Nb6VGa in Pm-3 by DFT-r2SCAN → mean Bader atomic volume of niobium 17.6 Å^3, mean Bader atomic volume of vanadium 14.0 Å^3, mean Bader atomic volume of gallium 18.4 Å^3
C12H10O4S2 in P-1 by r²SCAN+rVV10 → mean Bader atomic volume of carbon 9.3 Å^3, mean Bader atomic volume of hydrogen 6.0 Å^3, mean Bader atomic volume of oxygen 16.0 Å^3, mean Bader atomic volume of sulfur 23.3 Å^3
Ag2In8Ga in C2/m by DFT-r2SCAN → mean Bader atomic volume of silver 21.2 Å^3, mean Bader atomic volume of indium 25.7 Å^3, mean Bader atomic volume of gallium 21.2 Å^3
Zr2FeZn in P4/mmm by DFT-r2SCAN → mean Bader atomic volume of zirconium 15.7 Å^3, mean Bader atomic volume of iron 19.0 Å^3, mean Bader atomic volume of zinc 20.1 Å^3
C13H28N2O13 in P1 by r²SCAN+rVV10 → mean Bader atomic volume of carbon 5.9 Å^3, mean Bader atomic volume of hydrogen 4.2 Å^3, mean Bader atomic volume of oxygen 15.6 Å^3, mean Bader atomic volume of nitrogen 15.2 Å^3
K2TlUSe4 in P2/m by r²SCAN+rVV10 → mean Bader atomic volume of potassium 22.4 Å^3, mean Bader atomic volume of thallium 30.5 Å^3, mean Bader atomic volume of uranium 20.5 Å^3, mean Bader atomic volume of selenium 38.0 Å^3
Li2PbSnCl6 in R3 by r²SCAN+rVV10 → mean Bader atomic volume of lithium 3.5 Å^3, mean Bader atomic volume of lead 25.6 Å^3, mean Bader atomic volume of tin 24.5 Å^3, mean Bader atomic volume of chlorine 30.0 Å^3
C4H4AgN3O2 in Pca2_1 by r²SCAN+rVV10 → mean Bader atomic volume of silver 21.1 Å^3, mean Bader atomic volume of carbon 7.3 Å^3, mean Bader atomic volume of oxygen 16.3 Å^3, mean Bader atomic volume of nitrogen 11.6 Å^3, mean Bader atomic volume of hydrogen 5.6 Å^3
Sc2GeAs in Cmcm by DFT-r2SCAN → mean Bader atomic volume of scandium 11.5 Å^3, mean Bader atomic volume of germanium 26.3 Å^3, mean Bader atomic volume of arsenic 30.4 Å^3
BaCa2Au2 in Cmc21 by DFT-r2SCAN → mean Bader atomic volume of barium 32.0 Å^3, mean Bader atomic volume of calcium 16.9 Å^3, mean Bader atomic volume of gold 46.3 Å^3
BaZnAs2 in I4/mmm by r²SCAN+rVV10 → mean Bader atomic volume of barium 26.5 Å^3, mean Bader atomic volume of zinc 14.2 Å^3, mean Bader atomic volume of arsenic 28.8 Å^3
PdPt14Cu in Amm2 by DFT-r2SCAN → mean Bader atomic volume of palladium 13.9 Å^3, mean Bader atomic volume of platinum 15.5 Å^3, mean Bader atomic volume of copper 10.3 Å^3